[r2SCAN+rVV10] a single W adatom at a B step (with a triangular microfacet) of Ag(111) (remark: the adatom is metastable, as it's lower once it enters or rearranges the surface): distance to the nearest Ag atom (at the step's foot) = 2.76 Å, Bader charge (at the step's foot) = 0.33 e, magnitude of its Hirshfeld spin moment (at the step's foot) = 3.85 μB